Formula, System, Functional, Remark, Result
"Ir(111), with a quarter layer of O in fcc hollows (2×2), after adsorbing 11.8 F per nm²", 1.02 nm² cell, r²SCAN+rVV10, "a rebuilt layer, which a real surface needn't reach; from a provisional projection; r2SCAN+rVV10's magnetism here may be an artefact", "mean ICOHP of the intact back bonds to Ir, O before the modification (surface Ir bonded to 1 F of the added atoms) -1.44 eV; mean ICOHP of the intact back bonds to Ir, O after the modification (surface Ir bonded to 1 F of the added atoms) -1.47 eV"
"orthorhombic Hf0.5Zr0.5O2 (space group Pbca, antipolar)", "on a (101) polar-phase template at +1% epitaxial strain, in its own energetically favored orientation, one Hf16Zr16O64 quasirandom configuration", r2SCAN, not checked against measurements, "energy difference from the polar Pca2_1 film, E − E_film(Pca2_1) -8.3 meV per formula unit"
reaction Mo((CH3)3CN)2* → Mo((CH3)3CN)* + (CH3)3CN* on Mo/Si-terminated tetragonal MoSi2(110), -, optB88-vdW//rev-vdW-DF2, this method puts whole depositions too far uphill, "reaction energy relative to isolated adsorbed species, without coadsorbate interactions 0.52 eV"
monoclinic ZrO2(-111) hydroxylated to 4.5 bridged OH groups/nm², "Hf atom (bonded to 4 F, and to 2 O of the surface) of intact adsorbed HfF4, coverage 0.75 × 10¹⁴ cm⁻²", HSE06 ΔSCF on r²SCAN+rVV10 geometries, "its lab check passed, but had no case like this; its calibration, in a metal, may not carry over; a bond of the surface opens; less sure for a transition metal in a compound", "Hf 4f7/2 binding energy (referenced to the vacuum level of the adsorbate-free surface, calibrated to one measured line) 22.14 eV"
the first transition state in the aqueous cleavage of the Si-N bond of SiF3-NHSiH3 (a cluster model of silicon nitride) by HF, "2 further explicit waters, etchant at 1 mol/L, associative path; at this point: Si-F forms and H transfer", ωB97M-V/SMD//B3LYP-D4, -, Wiberg bond order (WBO) of the silicon–nitrogen bond to the leaving group 0.85; IAO atomic charge at the Si centre 2.04 e; IAO partial charge of the leaving nitrogen atom -1.21 e; WBI of the forming Si–F bond 0.14
amorphous ternary oxide containing gallium and zinc in a mole ratio of 2 to 1, hydroxyl's O at an O vacancy holding two H (charge +2), r²SCAN ΔSCF, a learned potential made the glass; some sites include a lasting rearrangement of the glass, 1σ of the O 1s CLS (N = 8 sites) 0.48 eV
"amorphous mixed oxide of indium, gallium and zinc in the atomic proportions 1:3:2", "Ga atom (bonded to 5 O; 3.56 Å from the defect) at interstitial H (charge +1; as a hydroxyl; nearest metals Ga at 2.3 Å, Ga at 2.4 Å, Zn at 2.5 Å, Zn at 2.9 Å and Ga at 3.1 Å)", r2SCAN, such values missed their lab check; a learned potential made the glass; includes a lasting rearrangement of the glass, ⁷¹Ga quadrupole coupling constant (C_Q) 10.4 MHz; EFG asymmetry parameter η 0.39
reactant complex of the gas-phase ligand exchange Rh(EtCp)(CO)2 + Al(CH3)3 → Rh(CH3)(CO)2 + Al(EtCp)(CH3)2, multiplicity: singlet, ωB97X-D3(BJ), -, Al-C bond distance (bond that forms during the reaction) 3.26 Å; MBO(Al–C) for the bond formed during the reaction 0.02